DFT results

amorphous Al2O3 with a surface OH density of 7.2 nm⁻², band of the O-H stretch of OH bonded to two Al (the highest in wavenumber of 3 such; one mode per cell), slab model with a cell area of 1.1 nm²
functional: DFT-PBEsol
remark: one small patch, and a learned potential made the glass
average length of the stretching bonds: 0.967 Å

amorphous SiO2 with a surface OH density of 4.1 nm⁻², band of the symmetric C-H stretch of CH3 bonded to N (2 modes per cell) at the reacting site after the step O-H* + O-Hf(NEtMe)3* → (O)2Hf(NEtMe)2* + HNEtMe (earlier: Hf(NEtMe)4 binds at O-H and loses NEtMe as HNEtMe), slab model with a cell area of 1.5 nm²
functional: DFT-PBEsol
remark: one small patch, and a learned potential made the glass; the product may have lower forms
average length of the stretching bonds: 1.110 Å

otherwise H-terminated Si(110), band of the Si-H stretch of SiH bonded to Ge and two Si (one mode per cell) at the reacting site before the step SiH2Cl2(g) → SiH2Cl* + Cl* (at two bonded surface atoms (bare Ge and bare Ge)), slab model with a cell area of 1.3 nm²
functional: r²SCAN+rVV10
average length of the stretching bonds: 1.497 Å
Cartesian spring constant between the bonded atoms along the internuclear axis: 15.6 eV/Å²

HfO2(-111) (monoclinic, hydroxylated, terminal OH 2.3/nm², bridging OH 2.3/nm²), band of the O-H stretch of hydrogen-bonded OH bonded to two Hf (one mode per cell) at the reacting site before the step OH* + aniline → NHPh* + H2O, slab model with a cell area of 1.3 nm²
functional: rev-vdW-DF2
average length of the stretching bonds: 1.012 Å